Simulation summary

HgPt$_{2}$Se$_{3}$ (space group P-3m1), $\mathrm{In_{Pt}}$ (4-fold site), substituted fraction x = 1/12 by PET-OMAD-S (machine-learned potential) → substitution energy 0.54 eV
SnZn$_{2}$GeO$_{6}$ (space group R3), $\mathrm{Ge_{Zn}}$ (q = 0) (site 2 of 2), 40-site supercell by PBE → mean outward shift of the defect site's first shell of neighbours 0.131 Å, largest shift of a host atom 0.132 Å
Ti$_{3}$CN$_{2}$ (space group C2/m), $\mathrm{Hf_{Ti}}$ (site 1 of 2), substituted fraction x = 1/15 by r2SCAN (remark: doubtful: it includes the strain energy of another functional's geometry) → substitution energy 0.25 eV
NiCoSi$_{4}$ (space group R-3m), $\mathrm{Mn_{Co}}$, substituted fraction x = 1/4 by MACE-MPA-0 (machine-learned potential) → substitution energy 0.89 eV